DFT results

1. NiWO4 (space group P2/c), (001) surface, 4.9 Å film: DFT (PBEsol) γ$_{surf}$ 1.17 J m⁻²
2. gamma-LiAlO$_{2}$, (001) face, 4.7 Å thick layer: DFT (PBE) theoretical band gap 3.51 eV
3. BaGa$_{5}$ (space group P6/mmm): AM05 (remark: doubtful) electronic density of states near the Fermi level (within about 0.4 eV) 0.451 states/eV per atom
4. Hg$_{5}$S$_{2}$Se$_{2}$Te (space group Imm2), (100) face, 4.3 Å thick layer: DFT (PBE) E$_{vac}$ − E$_{CBM}$ 4.20 eV